Calculations on strontium indium phosphide (Sr4InP) (space group P4/mmm) with DFT (r2SCAN) yield a real dielectric function ε_1(633 nm) of 6.0 and an imaginary part of the dielectric function at 633 nm of 5.7.